Calculated properties

YGeNO2 (Imma, orthorhombic)
functional: BEEF-vdW
E_f: -1.8 eV/atom